formula; symmetry; theory; result
MoVN2; P4/mmm; DFT (PBEsol); "electronic density of states near the Fermi level (within about 0.2 eV) 0.816 states/eV per atom; mean carrier speed at the Fermi energy 3.925 10⁵ m/s"
monoclinic zirconium titanium niobium nitride (ZrTiNb2N4); C2/m, #12; DFT (PBEsol); electronic density of states near the Fermi level (within about 0.2 eV) 0.343 states/eV per atom